[WC] K2H2SSe (Pm): effective mass of electrons = 0.36 m_0
[PBEsol+D3] NaAgIn2Se3Te (P1): effective mass of electrons = 0.10 m_0
[TASK] rhombohedral ZnMg3S3Te (R3m): effective mass of electrons = 0.34 m_0
[r²SCAN+D3(BJ)] triclinic W4Se5STe2 (P1): effective mass of electrons = 0.52 m_0
[DFT-HSE06] orthorhombic Li2MgSiSe4 (Pmn2_1): effective mass of electrons = 0.27 m_0
[DFT-PBEsol] tetragonal ZnLi2GeTe4 (I-4): effective mass of electrons = 0.54 m_0
[DFT-PBEsol] monoclinic Rb2AuCuSe2 (rubidium gold copper selenide) (C2/m): effective mass of electrons = 0.32 m_0
[DFT-r2SCAN] cubic NaIn2GaF6 (sodium indium gallium fluoride) (Fm-3m): effective mass of electrons = 0.47 m_0
[DFT-HSE06] rhombohedral GeCdZn5Se7 (R3m) (remark: doubtful): effective mass of electrons = 0.76 m_0
[DFT-PBEsol] Al5As4Sb (I-4) (remark: doubtful): effective mass of electrons = 0.31 m_0
[HISS+SOC] In5GaAsPSb4 (Cm) (remark: doubtful: the gap is so narrow that the bands may be inverted): effective mass of electrons = 0.04 m_0
[DFT-r2SCAN] trigonal Zn6S2Se3Te (P3m1): effective mass of electrons = 0.15 m_0
[DFT (LDA)] AlGa4N3O3 (Pmm2): effective mass of electrons = 0.27 m_0
[r²SCAN+rVV10] orthorhombic Zn3BeSeTe3 (Pmm2): effective mass of electrons = 0.22 m_0
[DFT-PBEsol] orthorhombic KAl2F7 (potassium aluminum fluoride) (Cmmm): effective mass of electrons = 0.52 m_0
[DFT-HSE06] trigonal CsRbZn2Sb2 (cesium rubidium zinc antimonide) (P-3m1): effective mass of electrons = 0.10 m_0
[DFT-r2SCAN] cubic Na3YO3 (sodium yttrium oxide) (Pm-3m): effective mass of electrons = 0.42 m_0
[sX-LDA] orthorhombic I3F (Cmc2_1): effective mass of electrons = 0.35 m_0
[DFT-PBEsol] tetragonal MgCdZn2Te4 (magnesium cadmium zinc telluride) (P-42m): effective mass of electrons = 0.10 m_0
[DFT-r2SCAN] tetragonal Sr2LiNS (P4/mmm): effective mass of electrons = 0.30 m_0
[DFT-PBEsol] orthorhombic zinc zirconate (Pnma): effective mass of electrons = 0.42 m_0
[DFT-PBEsol] trigonal VPbAsO6 (P312) (remark: doubtful): effective mass of electrons = 0.69 m_0
[DFT-PBEsol] cubic Ca6ZrS8 (calcium zirconium sulfide) (Fm-3m): effective mass of electrons = 0.58 m_0
[DFT-r2SCAN] hexagonal intermetallic SrLiBi (P6_3/mmc): effective mass of electrons = 0.35 m_0
[DFT (LDA)] monoclinic SnCaAu2Se2Te2 (C2): effective mass of electrons = 0.43 m_0
[r²SCAN+SOC] rhombohedral NaYIn2Cl6 (sodium yttrium indium chloride) (R3): effective mass of electrons = 0.88 m_0
[optB88-vdW] Cu3VS3Te (R3m): effective mass of electrons = 1.69 m_0
[DFT-r2SCAN] tetragonal KLiMgTe2 (potassium lithium magnesium telluride) (I-4m2): effective mass of electrons = 0.24 m_0
[DFT-PBEsol] tetragonal NaCd2InS4 (sodium cadmium indium sulfide) (I-42m): effective mass of electrons = 0.18 m_0
[HISS] trigonal SnPb2SSe2 (P-3m1) (remark: doubtful): effective mass of electrons = 0.14 m_0
[DFT-PBEsol] trigonal Ga5In3N8 (gallium indium nitride) (P3m1): effective mass of electrons = 0.07 m_0
[DFT-r2SCAN] LiAgZnBr4 (I-4): effective mass of electrons = 0.35 m_0